* NaCsPH (space group P3m1), pressure: 3 GPa: r2SCAN+D4 (remark: without LO-TO splitting) highest zone-center phonon 2264 cm⁻¹
* ZnSrOTe (space group P6₃mc), under biaxial strain of -0.75% in the (101̄0) plane: r2SCANh calculated band gap 3.06 eV
* Zn₂Ni₄La (space group I4/mmm): r2SCAN+rVV10 volume 14.0 Å³ per atom
* PtSnS₂Te₂ (space group P2/m), -2.4% uniaxial strain parallel to [100]: optB88-vdW lowest optical phonon at the zone centre (negative if imaginary) 70.37 cm⁻¹
* PtVGe (space group P2₁/m), under biaxial strain of +3% in the (100) plane: r2SCAN lattice constant a 3.874 Å, lattice constant b 3.523 Å, lattice constant c 6.639 Å, density 11.88 g/cm³, mean distance to the nearest neighbour 2.588 Å, shortest distance from V to its first shell of neighbours 2.611 Å
* RuZr₂ (space group P3̄m1), at the lattice parameters of Ta₂Ru: r2SCAN-L density of states within about 0.2 eV of the Fermi level 1.099 states/eV per atom
* Sc₄ZnAs₄S (space group R3m): HSE06 calculated band gap 2.04 eV
* CsCdInBr2Cl4 (space group C2): PET-OMat-S (machine-learned potential) formation energy -1.44 eV per atom
* As₂Se₅ (space group Fdd2): optB88-vdW (remark: doubtful) electron effective mass 1.22 electron masses
* MnSr₂O₂Cl₂ (space group I4/mmm), +1.6% strain along the [001] axis, no transverse cell relaxation: r2SCAN lowest optical phonon at the zone centre (negative if imaginary) 86.76 cm⁻¹
* Ta₂CN (space group P3̄m1): HSEsol+SOC calculated band gap 0.00 eV
* double perovskite TaScBa₂O₆ (space group Fm3̄m): PBEsol volume 13.7 Å³ per atom